{"compound": "a-SiO2 with 4.1 Si-CH3 groups/nm²", "system": "etch step (*O)3Si(CH3) + HF(g) + HF(g) → (*O)2SiF(CH3) + *OH + HF(g) (HF breaking the Si-O back bond, with a second HF as the proton's relay), at the Si that starts bonded to O at 1.62, O at 1.64, O at 1.67 and C at 1.85 Å, whose 1.62 Å bond breaks, 1.45 nm² cell", "method": "HSE06-D3(BJ)//r2SCAN+rVV10", "remark": "r2SCAN+rVV10 missed its lab check on barriers; may include the release of crowding strain; one patch of a glass that a learned potential made; one site of one small amorphous model", "activation barrier (from the adsorbed state) [eV]": 0.89, "transition-state energy (relative to the separated reactants) [eV]": 0.05, "reverse barrier (from the adsorbed products) [eV]": 0.47}
{"compound": "hydrogen-covered silicon (110) surface", "system": "reaction SiHCl(g) + H* → SiH2Cl* (insertion in a surface bond) at a surface Si atom, 1.25 nm² cell", "method": "RPBE//r2SCAN+rVV10", "remark": "not checked against measurements", "activation barrier (from the adsorbed state) [eV]": 0.18, "transition-state energy (relative to the separated reactants) [eV]": 0.00, "reverse barrier [eV]": 1.70}